Computed values

211 MAX phase AlV2C, -0.8% (11-20) biaxial strain / PBEsol+DMFT / largest lasting moment of a d shell in the paramagnet: 0.142 μB / largest instantaneous moment of a d shell: 1.788 μB / mass enhancement of the quasiparticles: 1.215
LaRuPbSi (P21/m), +2% uniaxial strain along [010] / PBEsol+DMFT / largest lasting moment of a d shell in the paramagnet: 0.038 μB / largest instantaneous moment of a d shell: 1.452 μB / mass enhancement of the quasiparticles: 1.057
Au4Mn (C2/m, #12) / PBEsol+DMFT (remark: not the ground state) / largest lasting moment of a d shell in the paramagnet: 3.882 μB / largest instantaneous moment of a d shell: 3.970 μB
1T-VS2, under biaxial strain of -1.5% in the (10-10) plane, other dimensions fixed / PBEsol+DMFT / largest lasting moment of a d shell in the paramagnet: 0.346 μB / largest instantaneous moment of a d shell: 1.815 μB / mass enhancement of the quasiparticles: 1.346
L12 CrPd3 (Pm-3m), -0.8% biaxial strain in the (001) plane / PBEsol+DMFT / largest lasting moment of a d shell in the paramagnet: 4.268 μB / largest instantaneous moment of a d shell: 4.367 μB
Mn2SeTe (P3m1), on the lattice of Cd2SeTe / PBEsol+DMFT / largest lasting moment of a d shell in the paramagnet: 4.871 μB / largest instantaneous moment of a d shell: 4.884 μB
Cr2TaNbC4 (P2/m) / PBEsol+DMFT / largest lasting moment of a d shell in the paramagnet: 1.370 μB / largest instantaneous moment of a d shell: 2.285 μB / mass enhancement of the quasiparticles: 3.009
Sc2TaCo2 (Cmmm) / PBEsol+DMFT / largest lasting moment of a d shell in the paramagnet: 0.321 μB / largest instantaneous moment of a d shell: 1.469 μB / mass enhancement of the quasiparticles: 1.300
Ni3Hf (Pmmn, #59) / PBEsol+DMFT / largest lasting moment of a d shell in the paramagnet: 0.060 μB / largest instantaneous moment of a d shell: 1.019 μB / mass enhancement of the quasiparticles: 1.284
FeTaN4 (P2_12_12, #18), in the FeRuN4 lattice / PBEsol+DMFT / largest lasting moment of a d shell in the paramagnet: 0.412 μB / largest instantaneous moment of a d shell: 1.565 μB / mass enhancement of the quasiparticles: 1.416
GaCrVC (P-3m1, #164) / PBEsol+DMFT / largest lasting moment of a d shell in the paramagnet: 0.257 μB / largest instantaneous moment of a d shell: 1.929 μB / mass enhancement of the quasiparticles: 1.262
CrCuO4 (Cmcm, #63), uniaxial [100] strain of +0.8% / PBEsol+DMFT / largest lasting moment of a d shell in the paramagnet: 0.882 μB / largest instantaneous moment of a d shell: 1.672 μB
Ni3Pt2Fe2 (Cmmm, #65), uniaxial [100] strain of -0.5% / PBEsol+DMFT / largest lasting moment of a d shell in the paramagnet: 2.204 μB / largest instantaneous moment of a d shell: 2.579 μB
Cu2NiFe (P4mm, #99) / PBEsol+DMFT / largest lasting moment of a d shell in the paramagnet: 2.067 μB / largest instantaneous moment of a d shell: 2.478 μB
RuFeSrO6 (P312, #149) / PBEsol+DMFT / largest lasting moment of a d shell in the paramagnet: 2.890 μB / largest instantaneous moment of a d shell: 3.136 μB
VAg3Sc3Te8 (R-3m, #166) / PBEsol+DMFT / largest lasting moment of a d shell in the paramagnet: 2.210 μB / largest instantaneous moment of a d shell: 2.609 μB